DFT results

Q: What does LDA give for AsIn₃P₂ (No. 119)?
A: The formation energy is -0.22 eV/atom.

Q: What does PBE+U give for Ag₂Co₂O₇Si₂ (No. 40)?
A: The formation energy is -1.95 eV/atom.